Zn6AuPt3 (P2_1/m, monoclinic) by DFT (r2SCAN) => Fermi-level density of states g(EF) in the presence of SOC 0.27 per eV per atom
Sn4In4Mg (I4/mmm, tetragonal) by DFT (r2SCAN) (remark: elastically unstable) => mass per unit volume 6.76 g/cc
InPt12Mg3 (P4/mmm, tetragonal) by DFT (r2SCAN) => Fermi-level density of states g(EF) in the presence of SOC 0.92 per eV per atom
Ba(N3)Cl (P21/m) by DFT (r2SCAN) => bulk-to-shear modulus ratio 2.01, compressional wave velocity 4.18 km s⁻¹, transverse speed of sound 2.29 km s⁻¹, average elastic wave velocity vm 2.55 km s⁻¹, θD 282 K, minimum lattice thermal conductivity 0.67 W/mK
Dy4Ba3O9 (R32, rhombohedral) by DFT (r2SCAN) => elastic stiffness constant C11 194 GPa, elastic stiffness constant C12 88.5 GPa, elastic stiffness constant C13 59.8 GPa, elastic stiffness constant C33 211 GPa, elastic stiffness constant C44 40.7 GPa, elastic stiffness constant C14 -4.4 GPa
titanium diarsenide (TiAs2) (Pnnm, orthorhombic) by DFT (r2SCAN) => avg. Bader vol. (Ti) 10.0 Å^3, avg. Bader vol. (As) 20.8 Å^3
RhSiTe (P2_1/c, monoclinic) by r2SCAN shifted to the HSE06 gap => static refractive index n(0) 4.33, electronic dielectric constant 18.7, index of refraction n for 589 nm light 4.74, optical anisotropy Δn in the long-wavelength limit 0.545, optical birefringence at 589 nm 0.623, direct optical absorption onset E_onset at 1 μm⁻¹ 1.21 eV
CaMgSi2O6 (C2/c) by DFT (r2SCAN) => elastic stiffness constant C46 6.0 GPa
Al2Ru3Ge (Cmmm, orthorhombic), 99Ru Mössbauer effect by DFT (r2SCAN) => average Mössbauer isomer shift (IS) referenced to ruthenium metal -0.48 mm/s
Au9Ag2Pt (P4/mmm, tetragonal) by DFT (r2SCAN) => elastic stiffness constant C11 172 GPa, elastic stiffness constant C12 138 GPa, elastic stiffness constant C13 142 GPa, elastic stiffness constant C33 174 GPa, elastic stiffness constant C44 39.1 GPa, elastic stiffness constant C66 34.7 GPa
Er4YAl15 (R-3m) by DFT (r2SCAN) => resistivity × MFP, worst axis 22.8 ×10⁻¹⁶ Ω m²
MnNaCs2F6 (I4/mmm, tetragonal) by r2SCAN+U => electron effective mass m* 6.40 m_0
BaAu (Fm-3m) by DFT (r2SCAN) => orbital-resolved DOS at EF for Ba 5d (eV⁻¹ per Ba atom) 0.73, orbital-resolved DOS at EF for Au 5d (eV⁻¹ per Au atom) 0.020
Ga3InPt4Sr2 (P-4m2, tetragonal) by DFT (r2SCAN) => interband ε2 at 3 eV 7.2, interband ε2 at 5 eV 4.9
RuTa3 (Cmcm, orthorhombic) by DFT (r2SCAN) => absorption cross section per unit volume of a small sphere in water from 400 to 700 nm 11 μm²/μm³, absorption cross section per unit volume of a small sphere in water from 700 to 1350 nm 3.2 μm²/μm³
C8H8BrN3O2S (P-1) by r2SCAN+rVV10 => avg. Bader vol. (C) 9.2 Å^3, avg. Bader vol. (H) 4.1 Å^3, avg. Bader vol. (O) 16.8 Å^3, avg. Bader vol. (N) 13.2 Å^3, avg. Bader vol. (S) 31.1 Å^3, avg. Bader vol. (Br) 35.8 Å^3
W2MnFe5B2 (P4/mbm) by DFT (r2SCAN) => DOS at the Fermi level 0.65 per eV per atom
Na5OI2Br (Immm, orthorhombic) by r2SCAN+rVV10 shifted to the HSE06 gap => direct optical absorption onset E_onset at 1 μm⁻¹ 3.66 eV, calculated absorption onset relative to the band gap 0.11 eV, direct optical absorption onset E_onset at 10 μm⁻¹ 5.57 eV, direct absorption coefficient at 589 nm 0.00 per μm, ideal solar cell efficiency η (thickness L = 0.5 μm, direct absorption) 0.7 %
Au4LaAs (F-43m, cubic) by DFT (r2SCAN) => V/N 21 Å^3/atom
WKCs2F6 (R-3m, rhombohedral) by r2SCAN+U => Cs 5p electron count per atom (filled states) 6.0, mean energy of the filled cesium 5p states measured from the valence band edge -8.69 eV, K 3p electron count per atom (filled states) 6.0, mean energy of the filled potassium 3p states measured from the valence band edge -13.19 eV, W 5d electron count per atom (filled states) 3.8, mean energy of the filled tungsten 5d states measured from the valence band edge -2.70 eV
Re4Si7 (Cm, monoclinic) by DFT (r2SCAN) => ΔEf -0.3 eV atom⁻¹
CaPd2P (Pnma) by DFT (r2SCAN) => L* (CIELAB colour) 72, redness (a*) 4, CIELAB b* 1, C* (CIELAB color) 4
Co2SrP2N (I4/mmm, tetragonal) by DFT (r2SCAN) => absorption cross section per unit volume of a small sphere in water from 400 to 700 nm 14 μm²/μm³, absorption cross section per unit volume of a small sphere in water from 700 to 1350 nm 12 μm²/μm³
AuNiLaSi2 (I-4m2, tetragonal) by DFT (r2SCAN) => ε′(633 nm) 3.9, ε2 at 633 nm 14